When an isolated slab of 8 cation layers cleaved from bulk α-Al2O3 (corundum, R-3c) along the (0001) plane (indexing cell: 4.8 × 4.8 × 13.0 Å, surface substitution: 3 O by 2 N, substitutions per face: 1 per 20 Å² cell) is calculated with r2SCAN+rVV10 (remark: not checked against measurements; it may have no barrier to the lower form; only metastable), the CN_eff (cation layer 7 from the higher-E_vac side) is 4.6 and the CN_eff (cation layer 8 from the higher-E_vac side) is 3.9.

We ran LAK on r2SCAN geometries on an In atom (bonded to 6 O at 2.07 to 2.27 Å) in amorphous In-Zn oxide (In:Zn = 2:1) (defect-free, quenched sample 1) (remark: such values missed their lab check, which had only other elements; a learned potential made the glass) and found that its ¹¹⁵In quadrupole coupling C_Q (eQV_zz/h) is -120 MHz.

When the removal of one surface atom as NH3(g) on β-Si3N4(10-10) slab with 4.5 HCl adsorbed per nm² of its initially bare face (periodic surface cell, 1.32 nm² in area) is calculated with HSE06//r2SCAN+rVV10 (remark: not checked against measurements; a rebuilt layer, which a real surface needn't reach; an upper bound), the lowest-energy removal cost among the sites examined, any ligands taken off the surface is 6.69 eV.

When the bcc Mo(110) / 4 atomic planes of bcc Ta(110) / bcc W(110) junction (bottom layer first, strain at most 2.7%, close-packed rows parallel) is calculated with r²SCAN (remark: an idealized interface), the interplanar spacing across the interface between the lower Mo and the Ta is 2.26 angstrom and the minimum Mo-Ta distance between the bottom Mo layer and the Ta layer is 2.77 angstrom.

We ran HSE06 on H interstitial near the amorphous ZrO2/amorphous Al2O3 interface (depth of 2.7 Å in amorphous Al2O3 from interface 1, 1 O neighbor(s) in charge state +1, 1 Al neighbor(s) in charge state -1) (remark: one site in one model) and found that its total spin magnetic moment (q = +1) is 0.00 μB, its closest-neighbor bond length of the H atom, to O, charge state +1 is 1.015 angstrom and its q_IAO(H), charge state +1 is 0.38 e.

When the gas-phase reaction HCOOH → CO2 + H2 is calculated with optB88-vdW//PBE0-D3(BJ) (remark: not checked against measurements), the Δ_rH(298 K) is -28.1 kJ/mol.

We ran r²SCAN on an unsupported 1.17-nm-thick nanosheet with (001) faces, made of MoSi2 (#139) (9 atomic layers thick, terminated on each side by Si 1.29 Å above the next Mo plane before relaxation, ordered top-side Cl adsorption at 9.7×10¹⁴ atoms/cm², [110] transport at 300 K) (remark: not checked against measurements; the adsorbed atoms are so close that they probably repel and overlap) and found that its ballistic conductance per unit width at E − E_F = -0.2 eV is 5.82 G₀/nm, its ballistic conductance per unit width at E − E_F = -0.1 eV is 5.45 G₀/nm, its ballistic conductance per unit width at E − E_F = +0.1 eV is 5.39 G₀/nm and its ballistic conductance per unit width at E − E_F = +0.2 eV is 5.53 G₀/nm.

When a Zn atom (bonded to 4 O at 1.91 to 2.07 Å) in low-density amorphous InGaZnO4 (4.75 g/cm³) (pristine structure from quench run 7) is calculated with r2SCAN with semicore states (remark: such values missed their lab check; a learned potential made the glass), the ⁶⁷Zn NMR quadrupolar coupling parameter C_Q is -20.3 MHz.

When Pt2MgCa2 (#71) (monocrystalline with (100) top facet, current flow along [010], zero surface specularity) is calculated with r2SCAN + a Boltzmann size-effect model (remark: not checked against measurements; its bulk resistivity comes from a calculation that missed its lab check), the ρ(295 K) of a square wire, w = h = 5 nm is 23.8 uOhm cm, the ρ(295 K) of a square wire, w = h = 10 nm is 16.5 uOhm cm and the ρ(295 K) of a square wire, w = h = 20 nm is 12.5 uOhm cm.

We ran B3LYP-D4/C-PCM on the second transition state in the aqueous cleavage of the Si-N bond of Si(NH2)2(OH)-NHSiH3 (a cluster model of silicon nitride) by HF with acetic acid (3 further explicit waters, etchant at 1 mol/L, its parts already together, associative path; at this point: H transfer) and found that its silicon–nitrogen separation along the bond to the leaving group is 1.725 angstrom and its imaginary frequency magnitude is 400 cm^-1.

When a neutral C atom on Si's site in Cl/Si(001)-(2×1) (slab model with a 2.36 nm² lateral cell) is calculated with ωB97M-V//r2SCAN+rVV10 (remark: r2SCAN+rVV10 missed its lab check), the ΔE(9→top), negative when favorable is 0.87 eV, the segregation energy from the ninth to the second atomic layer, negative if favourable is -0.54 eV, the ΔE_seg (L9 → L3, trough site between dimer rows), <0 favourable is 0.42 eV, the E_seg, 9th → 3rd layer, under a dimer row (negative if favorable) is -0.49 eV, the E_seg, 9th → 4th layer, between dimer rows (negative if favorable) is 0.29 eV and the segregation energy from layer 9 to layer 4 (beneath a dimer row), negative if favorable is -0.45 eV.

When Cl_i in a-In-Zn-O (In:Zn = 1:3) (site where it relaxes to chloride at q = -1, with Cl–Zn bonds of 2.23 and 2.63 Å, Fermi level at the CBM, referenced to ½Cl2) is calculated with HISS (remark: a learned potential made the glass; not checked against measurements; one site in one model), the energy required to form the defect in charge state -1 is -0.85 eV.

When the attack by water, facilitated by aqueous H2PO4⁻, that cleaves the Si–N linkage of a Si(NHSiH3)3-NH2 cluster representing silicon nitride (explicit solvation by 3 further H2O, 1 mol dm⁻³ etchant, by an associative mechanism) is calculated with ωB97M-V/SMD//B3LYP-D4 (remark: this method missed its lab check), the Gibbs free energy of the reactant complex relative to the separated reactants at 25 °C is 18.3 kJ/mol, the activation free energy ΔG‡ from the isolated reactants to TS1 at 25 °C (H transfer with formation of the Si-O bond) is 47.0 kJ/mol, the G(adduct intermediate) − G(separated reactants) at 25 °C is 6.8 kJ/mol and the Gibbs energy ΔG of the post-reactive complex relative to the reactants at infinite separation (25 °C) is -48.1 kJ/mol.

We ran LC-ωPBE-D3(BJ)/SMD//B3LYP-D4 on ethylenediamine-mediated hydrolysis of the organosilicate low-k model compound SiF3–CH3 at its Si–C bond in aqueous medium (explicit solvation by 3 further H2O, 1 mol dm⁻³ etchant, by an associative mechanism) (remark: this method missed its lab check) and found that its Gibbs free energy of the reactant complex relative to the separated reactants at 25 °C is 31.7 kJ/mol, its G(first intermediate, adduct) − G(separated reactants) at 25 °C is -28.1 kJ/mol, its Gibbs free energy ΔG at 25 °C of the second transition state, in which the Si–O bond forms and hydrogen is transferred, referenced to infinitely separated reactants is 18.0 kJ/mol, its relative free energy at 25 °C of the adduct formed as the second intermediate, with the sum of the isolated reactants set to zero is 14.5 kJ/mol, its Gibbs energy of the third transition state relative to the separated reactants (Si-C breaks and H transfer, 25 °C) is 113.7 kJ/mol and its Gibbs energy ΔG of the post-reactive complex relative to the reactants at infinite separation (25 °C) is -120.4 kJ/mol.

We ran PBEsol on WSi2 (C11b), (114)[1-10] symmetric tilt GB, Al on Si site (0.82 nm² per solute atom) (remark: not checked against measurements) and found that its change in ideal work of separation per segregant atom, Rice-Wang thermodynamic model, segregant at its most favourable site on either fracture surface (negative if embrittling) is 0.04 eV.

When the Ti(SH)⁺ + SH⁻ channel in the electron-impact ion-pair dissociation of gas-phase Ti(SH)2 is calculated with ωB97M-V//ωB97X-D3(BJ) (remark: not checked against measurements), the thermodynamic threshold (T = 0 K) is 8.08 eV.

We ran transition-state theory on ωB97M(2)//PBE0-D3(BJ) on the gas-phase reaction TaF5 + H2O → TaF4(OH) + HF (remark: not checked against measurements; the saddle lies below the separated products; the barrier from the reactants' complex may be much higher) and found that its log10 of the pseudo-first-order rate coefficient (s⁻¹) at 200 °C under 100 Pa of the co-reactant is 2.4, its log10 of the pseudo-first-order rate coefficient (s⁻¹) at 300 °C under 100 Pa of the co-reactant is 2.5 and its log10 of the pseudo-first-order rate coefficient (s⁻¹) at 400 °C under 100 Pa of the co-reactant is 2.6.

We ran harmonic transition-state theory on optB88-vdW//rev-vdW-DF2 on dissociation of adsorbed cyclo[CH(O)CH2CHCHCHCH2CH2CH] into cyclo[CH(O)CH2CHCHCHCHCH2CH]* and H* on Cu(111) (remark: the same calculation in rev-vdW-DF2 missed its lab check on barriers) and found that its log10 k_fwd (s⁻¹) at 200 °C is 6.4, its log10 k_fwd (s⁻¹) at 300 °C is 7.6, its log10 k_fwd (s⁻¹) at 400 °C is 8.5 and its log10 k_b (s⁻¹ per site, unit coverages) at 300 °C is 7.8.

We ran optB88-vdW//r2SCAN+rVV10 on an inhibitor layer of aniline (bound by aniline + OH* → C6H6N* + H2O) on amorphous SiO2 with 4.1 OH per 100 Å² of surface (1.45 nm² of surface per supercell) (remark: r2SCAN+rVV10 missed its lab check on layers' densities and losses; one patch of a glass that a learned potential made; the slab has a lower form; this layer may not form) and found that its ΔE per molecule added, θ = 0 → 0.7 nm⁻² is -0.07 eV, its ΔE per molecule added, θ = 0.7 → 1.4 nm⁻² is 0.00 eV, its ΔE per molecule added, θ = 1.4 → 2.1 nm⁻² is -0.05 eV and its ΔE per molecule added, θ = 2.1 → 2.8 nm⁻² is 0.12 eV.

We ran ωB97X-D3(BJ) on gaseous Ga(NH2)3⁺ (doublet, cation of: triamidogallium) and found that its smallest gallium–nitrogen internuclear separation (central atom to ligand) is 1.773 angstrom, its longest Ga–N distance from the central atom to a ligand is 2.018 angstrom, its N-Ga-N bond angle (min.) is 107 ° and its θ_max(N–Ga–N) is 145 °.

When gaseous HfCl(NMe2)⁻ (anion of: chloro(dimethylamido)hafnium) is calculated with ωB97M-V//ωB97X-D3(BJ), the spin multiplicity of the ground state is 2.

We ran harmonic transition-state theory on r2SCAN+rVV10//rev-vdW-DF2 on the reaction TiCpCl* → TiCl* + (Cp)* on Si-terminated C49-TiSi2(021) (axes a < c < b) (remark: the same calculation in rev-vdW-DF2 missed its lab check on barriers; the barrier may be far too high, as the path may not begin at the reactant's lowest pose; DFT didn't follow the whole path) and found that its log10 k_b (s⁻¹ per site, unit coverages) at 300 °C is 9.9.

We ran ωB97M-V//ωB97X-D3(BJ) on the product complex for the gas-phase ligand-exchange reaction WOCl4 + Al(C2H5)3 → WO(C2H5)Cl3 + Al(C2H5)2Cl (S = 0) (remark: not checked against measurements) and found that its H(298 K) − ΣH(free reactants, 298 K) is -168.1 kJ/mol.

We ran RPA@PBEsol on r2SCAN+rVV10 geometries on a parallel bilayer of MoSe2 on WSe2 midway between AbA BcB and AbA CaC stacking (atomic planes listed from the bottom, A/B/C for anions, layers strained to share one in-plane unit cell) (remark: not checked against measurements; sensitive to the layer spacing, which this method didn't relax) and found that its total energy referenced to the AbA BcB-stacked structure is 14.72 meV per unit cell.